Computed values

crystal; system; method; remark; result
bare amorphous HfO2 surface; "reaction [C6H5N]H* + Ru(EtCp)2 → [C6H5N]Ru(EtCp)* + EtCpH (Ru(EtCp)2 = bis(ethylcyclopentadienyl)ruthenium) at a full inhibitor layer of aniline (bound by aniline → C6H6N* + H*; 1.7 per nm²), 1.19 nm² supercell"; r2SCAN+rVV10; one patch of a glass that a learned potential made; "net Bader charge of the reacting N atom at the TS -1.29 e; net Bader charge of the reacting H atom at the TS 0.29 e; net Bader charge of the reacting Ru atom at the TS 0.77 e; net Bader charge of the reacting C atom at the TS -0.17 e"
wurtzite CoO(0001) with 5.7 bridging OH per nm² (a model of cobalt's native oxide), carrying the product of RuCp2 → C10H9Ru* + H* (by C-H scission, and then H2O leaves to the gas, taking the surface's OH with it); reaction Ru(C5H5)(C5H4)* + H2 → RuH(C5H4)* + CpH, 10 Pa gas pressure, 1.40 nm² cell; transition-state theory on r2SCAN+rVV10; "not checked against measurements; the precursor's own reaction is doubtful"; "log10 k_des (k_des in s⁻¹) for the gaseous product at 250 °C 8.6; lg of the reactive collision probability at the surface at 250 °C -24.0"
bare TiN(100); "tricarbonyl(trimethylenemethane)ruthenium adsorbed on a full inhibitor layer of acetone (bound by acetone → C3H5O* + ½ H2; 3.4 per nm²), less one molecule per cell,, 1.78 nm² cell"; rev-vdW-DF2//r2SCAN+rVV10; not checked against measurements; molecular ΔE_ads (negative for binding) -0.67 eV
dimerized Si(100)-(2×1) surface saturated with one H atom per dimer atom; "reaction NiCp2 → NiC10H10* (in which the surface's Si-Si bond parts; NiCp2 = bis(cyclopentadienyl)nickel), 1.18 nm² supercell"; HSE06-D3(BJ)//r2SCAN+rVV10; not checked against measurements; ΔE_rxn (separated reactants → adsorbed products) -0.52 eV
bare tungsten(110); "dicarbonyl(methylcyclopentadienyl)(nitrosyl)molybdenum adsorbed on a full inhibitor layer of butanethiol (bound by BuSH → C4H9S* + ½ H2; 6.1 per nm²), less one molecule per cell,, 1.48 nm² supercell"; transition-state theory on r2SCAN+rVV10; "not checked against measurements; it binds more strongly between the inhibitors; the reference layer relaxed to a lower form; with estimated vibrations"; "Arrhenius Ea for molecular desorption at 250 °C 0.54 eV; log10 of the prefactor of molecular desorption in s⁻¹ at 250 °C 17.9; log10 of the rate coefficient for molecular desorption in s⁻¹ at 150 °C 11.5; log10 of the rate coefficient for molecular desorption in s⁻¹ at 250 °C 12.7"
amorphous SiO2 with 4.1 OH per nm²; "reaction O-H* + AlH3(NMe3) → O-AlH2(NMe3)* + H2 (AlH3(NMe3) = trihydrido(trimethylamine)aluminium) at a full inhibitor layer of (dimethylamino)trimethylsilane (bound by SiMe3(NMe2) + H* → SiC3H9* + C2H7N; 2.8 per nm²), 1.45 nm² cell"; r2SCAN+rVV10; "one patch of a glass that a learned potential made; the slab has a lower form"; "net Bader charge of the reacting O atom at the TS -1.55 e; net Bader charge of the reacting Al atom at the TS 2.39 e"
amorphous WO3 with 4.1 × 10¹⁴ OH/cm² (model of W native oxide); "MoO2Cl2 adsorbed on a full inhibitor layer of trimethoxy(propyl)silane (bound by Si(nPr)(OMe)3 + H* → SiC5H13O2* + CH4O; 2.0 per nm²), 10 Pa gas pressure, 1.46 nm² cell"; transition-state theory on r2SCAN+rVV10; "not checked against measurements; one patch of a glass that a learned potential made; with estimated vibrations"; common logarithm of the fraction of sites occupied by the intact molecule at equilibrium at 400 °C, disregarding reactions -8.6
bare NiAl(110) surface; "reaction Hf(NEtMe)4 → C12H31HfN4* + H* (by C-H scission; Hf(NEtMe)4 = tetrakis(ethylmethylamido)hafnium), 10 Pa gas pressure, 0.92 nm² cell"; transition-state theory on optB88-vdW//r2SCAN+rVV10; "r2SCAN+rVV10 missed its lab check on sticking probabilities; assumes that the H is carried off; crowded by its periodic images; with estimated vibrations"; "common logarithm of the net per-site reaction rate in s⁻¹ at 150 °C, competition from other reactions ignored 3.8; common logarithm of the net per-site reaction rate in s⁻¹ at 250 °C, competition from other reactions ignored 4.0; common logarithm of the net per-site reaction rate in s⁻¹ at 350 °C, competition from other reactions ignored 4.0; common logarithm of the net per-site reaction rate in s⁻¹ at 450 °C, competition from other reactions ignored 3.5"
bare copper(111); "reaction Hf(NMe2)4 → Hf(NMe2)3* + NMe2* (Hf(NMe2)4 = tetrakis(dimethylamido)hafnium) at a full inhibitor layer of butyltrihydroxysilane (bound by Si(nBu)(OH)3 → SiC4H11O3* + ½ H2; 5.4 per nm²), 10 Pa gas pressure, 1.48 nm² cell"; transition-state theory on rev-vdW-DF2//r2SCAN+rVV10; "not checked against measurements; a surface atom is drawn up, over an unknown barrier; from a constrained structure, not a true saddle; its electronic state is in doubt; the final products' energy is unknown; the reference layer relaxed to a lower form; with estimated vibrations"; "common logarithm of the net per-site reaction rate in s⁻¹ at 150 °C, competition from other reactions ignored -45.0; common logarithm of the net per-site reaction rate in s⁻¹ at 250 °C, competition from other reactions ignored -37.4; common logarithm of the net per-site reaction rate in s⁻¹ at 350 °C, competition from other reactions ignored -32.2"
bare c-TaN(100) (distorted); "reaction C2H3O2* → CH3* + CO2 at a full inhibitor layer of acetic acid (bound by AcOH → C2H3O2* + ½ H2; 5.2 per nm²), 1.54 nm² supercell"; transition-state theory on r2SCAN+rVV10; "this method missed its lab check on layers' densities and losses; a higher saddle may lie on the way; a structure isn't fully relaxed; faster ways of decomposing weren't searched; the ideal slab's distortion is peculiar to this cell; with estimated vibrations"; "common logarithm of the net per-site reaction rate in s⁻¹ at 150 °C, competition from other reactions ignored -19.0; common logarithm of the net per-site reaction rate in s⁻¹ at 250 °C, competition from other reactions ignored -12.8; common logarithm of the net per-site reaction rate in s⁻¹ at 350 °C, competition from other reactions ignored -8.5; common logarithm of the net per-site reaction rate in s⁻¹ at 450 °C, competition from other reactions ignored -5.5"
Si(110), with one H on each top Si atom versus amorphous SiO2 with 4.1 OH per nm²; initial uptake of Ge2H6 with no inhibitor, precursor at 10 Pa; transition-state theory on ωB97M-V//r2SCAN+rVV10 (no better than guessing on published processes); "r2SCAN+rVV10 missed its lab check on sticking probabilities; first steps on ideal surfaces, not a film's selectivity; one patch of a glass that a learned potential made; the slab has a lower form; this approach missed its lab check on selectivity; uptake on H-terminated Si(110) is rough"; "uptake-rate ratio, H-terminated Si(110) over SiO2, as log10, at 400 °C -7.9; uptake-rate ratio, H-terminated Si(110) over SiO2, as log10, at 500 °C -7.5; uptake-rate ratio, H-terminated Si(110) over SiO2, as log10, at 600 °C -6.5"
bare Co(0001); reaction Co(CO)3(NO) → Co(CO)3* + NO*, 0.84 nm² cell, gas at 10 Pa; transition-state theory on r2SCAN+rVV10; "this method missed its lab check on sticking probabilities; the product can fall back, so it assumes a further step that takes 1 s; with estimated vibrations"; "common logarithm of the net per-site reaction rate in s⁻¹ at 150 °C, competition from other reactions ignored 1.8; common logarithm of the net per-site reaction rate in s⁻¹ at 250 °C, competition from other reactions ignored 1.5; common logarithm of the net per-site reaction rate in s⁻¹ at 350 °C, competition from other reactions ignored 1.3; common logarithm of the net per-site reaction rate in s⁻¹ at 450 °C, competition from other reactions ignored 1.2"
bare ruthenium(0001); "reaction [C4H9S]* + Ta(NtBu)(NMe2)3 → NMe2* + [C4H9S]Ta(NtBu)(NMe2)2 (Ta(NtBu)(NMe2)3 = (tert-butylimido)tris(dimethylamido)tantalum) at a full inhibitor layer of butanethiol (bound by BuSH → C4H9S* + ½ H2; 5.7 per nm²), 10 Pa gas pressure, 1.57 nm² cell"; transition-state theory on optB88-vdW//r2SCAN+rVV10; "not checked against measurements; a surface atom is drawn up, over an unknown barrier; from a constrained structure, not a true saddle; the final products' energy is unknown; with estimated vibrations"; "common logarithm of the net per-site reaction rate in s⁻¹ at 150 °C, competition from other reactions ignored -99.1; common logarithm of the net per-site reaction rate in s⁻¹ at 250 °C, competition from other reactions ignored -81.5; common logarithm of the net per-site reaction rate in s⁻¹ at 350 °C, competition from other reactions ignored -69.4"
Si0.5Ge0.5(100)(2×1) at 1 ML H coverage (one H on each dimer atom); reaction MoOCl4 → MoOCl3* + Cl* (opening one of the surface's Si-Ge bonds), 1.22 nm² supercell; optB88-vdW//r2SCAN+rVV10; "r2SCAN+rVV10 missed its lab check on barriers; a lower path may exist; a spin crossing wasn't calculated; a structure isn't fully relaxed; an electron probably moves on adsorption; its electronic state is in doubt; one random arrangement of the alloy; other bonds change too"; activation barrier from the adsorbed state 0.88 eV
hydroxylated ZrO2(-111) in the monoclinic phase, with 4.5 bridging OH/nm²; "reaction O-H* + MoCl5 → O-MoCl4* + HCl at a full inhibitor layer of trimethoxy(propyl)silane (bound by Si(nPr)(OMe)3 + H* → SiC5H13O2* + CH4O; 2.3 per nm²), less one molecule per cell,, 1.33 nm² supercell"; rev-vdW-DF2//r2SCAN+rVV10; "not checked against measurements; other bonds change too"; "energy of the transition state with respect to the separated reactants -2.21 eV; inhibitor-induced shift in transition-state energy (inhibited minus uninhibited surface, each at its best site) -0.51 eV; ΔE_rxn (separated reactants → adsorbed products) -2.48 eV; ΔE_rxn (separated reactants → separated products) -2.30 eV"
bare rhodium(111); "reaction Ru(tmm)(CO)3 → C7H5O3Ru* + H* (by C-H scission; Ru(tmm)(CO)3 = tricarbonyl(trimethylenemethane)ruthenium) at a full inhibitor layer of aniline (bound by aniline → C6H6N* + ½ H2; 3.0 per nm²), less one molecule per cell,, 10 Pa gas pressure, 0.99 nm² cell"; transition-state theory on r2SCAN+rVV10; "not checked against measurements; r2SCAN+rVV10's magnetism here may be an artefact; with estimated vibrations"; "Arrhenius activation energy of the surface reaction starting from the adsorbed state at 250 °C 0.45 eV; log10(A / s⁻¹) for the reaction from the adsorbed state at 250 °C 11.3; common logarithm of the forward reaction rate coefficient (per second, from the adsorbed state) at 250 °C 7.0; log10 kr (reverse reaction, kr in s⁻¹) at 250 °C 6.3; lg of the reactive collision probability at the surface at 250 °C -3.6"
β-Si3N4(0001) with 6.0 OH and 6.0 NH per nm², carrying the product of O-H* + Ru(cymene)(chd) → O-Ru(cymene)(chd·H)*; reaction Ru(cymene)(chd·H)* + H2 → RuH(cymene)(chd·H)* + H* (with that H on an atom that held the fragment), 10 Pa gas pressure, 1.50 nm² cell; transition-state theory on optB88-vdW//r2SCAN+rVV10; "not checked against measurements; a by-product's leaving isn't counted; a lower path may exist; a product has no bond to the surface, and might desorb; other bonds change too; the product can fall back, so it assumes a further step that takes 1 s; the slab has a lower form; with estimated vibrations"; "common logarithm of the net per-site reaction rate in s⁻¹ at 150 °C, competition from other reactions ignored -7.7; common logarithm of the net per-site reaction rate in s⁻¹ at 250 °C, competition from other reactions ignored -6.0; common logarithm of the net per-site reaction rate in s⁻¹ at 350 °C, competition from other reactions ignored -6.4; common logarithm of the net per-site reaction rate in s⁻¹ at 450 °C, competition from other reactions ignored -6.8"
OH-terminated a-MoO3 (4.1 OH/nm²) as a model for molybdenum native oxide; "reaction MoCl5 → MoCl4* + Cl* at a full inhibitor layer of acetic acid (bound by AcOH + OH* → C2H3O2* + H2O; 4.1 per nm²), 10 Pa gas pressure, 1.46 nm² cell"; transition-state theory on optB88-vdW//r2SCAN+rVV10; "not checked against measurements; a structure isn't fully relaxed; from a constrained structure, not a true saddle; may be too low, as electrons probably enter the slab's coarsely sampled conduction band; one patch of a glass that a learned potential made; the reference layer relaxed to a lower form; the top may be a constrained point on the way into the layer; with estimated vibrations"; "Arrhenius activation energy of the surface reaction starting from the adsorbed state at 400 °C 0.54 eV; common logarithm of the forward reaction rate coefficient (per second, from the adsorbed state) at 400 °C 9.2; log10 of the forward rate per site in s⁻¹ at 400 °C, ignoring the reverse reaction 3.6"
bare molybdenum(110); "reaction AlCl3 → AlCl* + Cl* + Cl* at a full inhibitor layer of (dimethylamino)trimethylsilane (bound by SiMe3(NMe2) → SiC5H14N* + ½ H2; 2.0 per nm²), less one molecule per cell,, 1.54 nm² supercell"; rev-vdW-DF2//r2SCAN+rVV10; not checked against measurements; ΔE_rxn (separated reactants → adsorbed products) -3.36 eV